DFT results

Calculations on an unsupported (101) thin film of polar orthorhombic HfO2 (space group Pmn21) with a thickness of 6 metal-atom layers (indexed on a 3.4 × 5.1 × 3.8 Å cell, 1×2 cell, with 1 × (O²⁻ added on the positive face and O²⁻ taken off on the negative face) per 52 Å² cell) with HSE06 on r²SCAN+rVV10 geometries (remark: not checked against measurements; it may have no barrier to the lower form; only metastable) yield a difference in vacuum energy level, positively poled face minus negatively poled face of 0.64 eV.
With PBEsol on r²SCAN+rVV10 geometries, we obtain for a free-standing (011) film of 8 cation layers cut from polar orthorhombic (Pca21) Hf0.5Zr0.5O2 (polar axis c, Hf and Zr in alternate planes, with 3 × (O replaced by NH) on each face per 37 Å² cell) (remark: not checked against measurements; it may have no barrier to the lower form; sensitive to the arrangement of H; only metastable) a difference in vacuum energy level, positively poled face minus negatively poled face of -0.67 eV.
Calculations on a substrate-free ZrO2 film with a thickness of 7 cation layers, cut parallel to the (011) plane of the polar Pca21 crystal (bulk P ∥ c, clean slab) with r²SCAN+rVV10 (remark: not checked against measurements; it may have no barrier to the lower form; only metastable) yield a difference in vacuum energy level, positively poled face minus negatively poled face of -1.62 eV.